Within r2SCAN, orthorhombic HfTaB₂ (Amm2) is found to have a volume of 12.0 Å³/atom.
Within r2SCAN, tetragonal CaLa₅S₈ (I-4) is found to have a volume of 23.8 Å³/atom.